{"compound": "sulvanite-type Cu3NbTe4", "system": "temperature: 600, bands: hse06, doping: 21", "method": "Boltzmann transport at a constant relaxation time (r²SCAN's bands fitted to HSE06's, with spin-orbit coupling)", "Seebeck coefficient with 10²¹ holes per cm³ at 600 K from the bands alone [μV/K]": 65, "conductivity mass with 10²¹ holes per cm³ at 600 K [mₑ]": 0.79, "complexity factor with 10²¹ holes per cm³ at 600 K": 1.7, "peak power factor with holes at 600 K for 10 fs [μW/(cm K²)]": 16.8, "peak power factor with holes at 600 K for 10 fs along the best axis [μW/(cm K²)]": 16.8, "ratio of the best axis's peak power factor with holes at 600 K to the worst axis's at that doping": 1.0}
{"compound": "Ag3NbS4", "space_group": "P-43m, No. 215", "system": "temperature: 600, bands: hse06, doping: 21", "method": "Boltzmann transport at a constant relaxation time (r²SCAN's bands fitted to HSE06's, with spin-orbit coupling)", "Seebeck coefficient with 10²¹ holes per cm³ at 600 K from the bands alone [μV/K]": 125, "conductivity mass with 10²¹ holes per cm³ at 600 K [mₑ]": 1.07, "complexity factor with 10²¹ holes per cm³ at 600 K": 3.3, "peak power factor with holes at 600 K for 10 fs [μW/(cm K²)]": 42.6, "peak power factor with holes at 600 K for 10 fs along the best axis [μW/(cm K²)]": 42.6, "ratio of the best axis's peak power factor with holes at 600 K to the worst axis's at that doping": 1.0}
{"compound": "CsN2Nb", "space_group": "Fd-3m, No. 227", "system": "temperature: 600, bands: hse06, doping: 21", "method": "Boltzmann transport at a constant relaxation time (r²SCAN's bands fitted to HSE06's, with spin-orbit coupling)", "Seebeck coefficient with 10²¹ holes per cm³ at 600 K from the bands alone [μV/K]": 111, "conductivity mass with 10²¹ holes per cm³ at 600 K [mₑ]": 0.72, "complexity factor with 10²¹ holes per cm³ at 600 K": 4.7, "peak power factor with holes at 600 K for 10 fs [μW/(cm K²)]": 59.6, "peak power factor with holes at 600 K for 10 fs along the best axis [μW/(cm K²)]": 59.6, "ratio of the best axis's peak power factor with holes at 600 K to the worst axis's at that doping": 1.0}
{"compound": "H4K2Mg", "space_group": "I4/mmm, No. 139", "system": "temperature: 600, bands: hse06, doping: 21", "method": "Boltzmann transport at a constant relaxation time (r²SCAN's bands fitted to HSE06's, with spin-orbit coupling)", "Seebeck coefficient with 10²¹ holes per cm³ at 600 K from the bands alone [μV/K]": 169, "conductivity mass with 10²¹ holes per cm³ at 600 K [mₑ]": 1.70, "complexity factor with 10²¹ holes per cm³ at 600 K": 3.1, "peak power factor with holes at 600 K for 10 fs [μW/(cm K²)]": 47.1, "peak power factor with holes at 600 K for 10 fs along the best axis [μW/(cm K²)]": 62.8, "ratio of the best axis's peak power factor with holes at 600 K to the worst axis's at that doping": 4.0}
{"compound": "GaNbO6Sr2", "space_group": "I4/m, No. 87", "system": "temperature: 600, bands: hse06, doping: 21", "method": "Boltzmann transport at a constant relaxation time (r²SCAN's bands fitted to HSE06's, with spin-orbit coupling)", "Seebeck coefficient with 10²¹ holes per cm³ at 600 K from the bands alone [μV/K]": 206, "conductivity mass with 10²¹ holes per cm³ at 600 K [mₑ]": 1.97, "complexity factor with 10²¹ holes per cm³ at 600 K": 4.1, "peak power factor with holes at 600 K for 10 fs [μW/(cm K²)]": 60.9, "peak power factor with holes at 600 K for 10 fs along the best axis [μW/(cm K²)]": 76.4, "ratio of the best axis's peak power factor with holes at 600 K to the worst axis's at that doping": 1.4}
{"compound": "H4Na2Pd", "space_group": "I4/mmm, No. 139", "system": "temperature: 600, bands: hse06, doping: 21", "method": "Boltzmann transport at a constant relaxation time (r²SCAN's bands fitted to HSE06's, with spin-orbit coupling)", "Seebeck coefficient with 10²¹ holes per cm³ at 600 K from the bands alone [μV/K]": 215, "conductivity mass with 10²¹ holes per cm³ at 600 K [mₑ]": 2.82, "complexity factor with 10²¹ holes per cm³ at 600 K": 2.7, "peak power factor with holes at 600 K for 10 fs [μW/(cm K²)]": 45.9, "peak power factor with holes at 600 K for 10 fs along the best axis [μW/(cm K²)]": 79.3, "ratio of the best axis's peak power factor with holes at 600 K to the worst axis's at that doping": 2.5}
{"compound": "ordered Rb0.5K0.5CuH2", "space_group": "C2, No. 5", "system": "temperature: 600, bands: hse06, doping: 21", "method": "Boltzmann transport at a constant relaxation time (r²SCAN's bands fitted to HSE06's, with spin-orbit coupling)", "Seebeck coefficient with 10²¹ holes per cm³ at 600 K from the bands alone [μV/K]": 151, "conductivity mass with 10²¹ holes per cm³ at 600 K [mₑ]": 1.56, "complexity factor with 10²¹ holes per cm³ at 600 K": 2.8, "peak power factor with holes at 600 K for 10 fs [μW/(cm K²)]": 41.0, "peak power factor with holes at 600 K for 10 fs along the best axis [μW/(cm K²)]": 110.3, "ratio of the best axis's peak power factor with holes at 600 K to the worst axis's at that doping": 21.9}
{"compound": "Li2PdH4", "space_group": "P42/mnm", "system": "temperature: 600, bands: hse06, doping: 21", "method": "Boltzmann transport at a constant relaxation time (r²SCAN's bands fitted to HSE06's, with spin-orbit coupling)", "Seebeck coefficient with 10²¹ holes per cm³ at 600 K from the bands alone [μV/K]": 167, "conductivity mass with 10²¹ holes per cm³ at 600 K [mₑ]": 2.14, "complexity factor with 10²¹ holes per cm³ at 600 K": 2.2, "peak power factor with holes at 600 K for 10 fs [μW/(cm K²)]": 36.6, "peak power factor with holes at 600 K for 10 fs along the best axis [μW/(cm K²)]": 48.1, "ratio of the best axis's peak power factor with holes at 600 K to the worst axis's at that doping": 2.8}